Calculated properties

According to HISS + one-dimensional multiphonon theory with HSE06 coupling, a beryllium-for-gallium substitution paired with a missing gallium atom in alpha-gallium nitride (net spin 2 μB at charge -2 and 1 μB at charge -3) (remark: the pair isn't bound at some charges; such values missed their lab check badly, and real capture can be far faster) has a direct multiphonon capture cross-section at 300 K (electron capture at charge -2) of 8.6e-22 cm². At the HSE06 + one-dimensional multiphonon theory level, a nitrogen-for-oxygen substitution in m-zirconia (on the O site with 3 Zr neighbours at a mean 2.09 Å, net spin 0 μB at charge +3 and 1 μB at charge +2, in a metastable form at charge +2) (remark: one charge is never the lowest (negative U); the spin is unsure; a lower electronic state was found; the carrier changes its orbital on the way; one vibration describes it poorly; from an extrapolated curve; near or past the s-wave limit, so it only shows fast capture; such values missed their lab check badly, and real capture can be far faster) shows a direct multiphonon capture cross-section at 300 K (electron capture at charge +3) of 2.5e-13 cm², a direct multiphonon capture cross-section at 150 K (electron capture at charge +3) of 4.7e-13 cm², a direct multiphonon capture cross-section at 450 K (electron capture at charge +3) of 1.7e-13 cm², a direct multiphonon capture coefficient at 300 K (electron capture at charge +3) of 1.7e-06 cm³/s and an activation energy of the capture cross-section near 300 K (electron capture at charge +3) of -0.02 eV. At the r2SCAN + one-dimensional multiphonon theory with HSE06 coupling level, antisite indium on the phosphorus sublattice in zinc blende indium phosphide (space group F$\bar{4}$3m) (net spin 2 μB at charge 0 and 1 μB at charge -1) (remark: from an extrapolated curve; other routes probably dominate; such values missed their lab check badly, and real capture can be far faster) shows a direct multiphonon capture cross-section at 300 K (electron capture at charge 0) of 5.3e-19 cm² and a direct multiphonon capture cross-section at 300 K (hole capture at charge -1) of 4.8e-19 cm². At the DD-r2SCAN + one-dimensional multiphonon theory with HSE06 coupling level, a molybdenum-for-aluminum substitution in alpha-alumina (space group R$\bar{3}$c) (net spin 0 μB at charge +3 and 1 μB at charge +2) (remark: the carrier changes its orbital on the way; the repulsion is overstated; such values missed their lab check badly, and real capture can be far faster) shows a direct multiphonon capture cross-section at 300 K (hole capture at charge +2) of 2.1e-22 cm². According to HISS + one-dimensional multiphonon theory with HSE06 coupling, a sulfur-for-carbon substitution paired with a carbon self-interstitial in 4H-silicon carbide (on the quasi-cubic site of C, net spin 1 μB at charge +3 and 0 μB at charge +2, in a metastable form at charge +2) (remark: the pair isn't bound at some charges; from an extrapolated curve; the repulsion is overstated; such values missed their lab check badly, and real capture can be far faster) has a direct multiphonon capture cross-section at 300 K (hole capture at charge +2) of 4.4e-20 cm². At the r2SCAN + one-dimensional multiphonon theory with HSE06 coupling level, a potassium-for-aluminum substitution in wurtzite aluminum nitride (space group P6$_3$mc) (net spin 0 μB at charge +2 and 1 μB at charge +1) (remark: the spin is unsure; may be a broken-symmetry spin state; the carrier changes its orbital on the way; such values missed their lab check badly, and real capture can be far faster) shows a direct multiphonon capture cross-section at 300 K (hole capture at charge +1) of 3.3e-19 cm². At the r2SCAN + one-dimensional multiphonon theory with HSE06 coupling level, a titanium-for-silicon substitution paired with hydrogen in an interstitial position in beta-silicon nitride (net spin 0 μB at charge -1 and 1 μB at charge -2) (remark: other routes probably dominate; such values missed their lab check badly, and real capture can be far faster) shows a direct multiphonon capture cross-section at 300 K (electron capture at charge -1) of 1.1e-22 cm².